Computed values

PBEsol gives a (010) slab of MnCuSrTe3 in #11 (6.2 Å thick film) a DOS within ~0.2 eV of E_F of 0.353 states/eV per atom, a spin polarization around the Fermi energy of 29.44 % and a max. atomic spin moment m_s of 3.871 μB.
PET-OMat-S (machine-learned potential) gives Hf2IrPd in Cmcm a heat of formation of -0.85 eV per atom.
TASK gives a (100) slab of HgMgS2 in #33 (14.2 Å thick film) an electron affinity of 3.56 eV.
HSE06 predicts that In substituting for Sn (site 2 of 3) in Sn5Te7 in P-3m1 (1 in 15) (remark: doubtful: it includes the strain energy of another functional's geometry) has a substitution energy of -0.39 eV.